DFT results

LDA predicts that GaBN₂ in No. 156 has an electron effective mass of 0.40 m_0.
PBE+U gives Cu2InGaO4 in P-3m1 an electron effective mass of 0.34 m_0.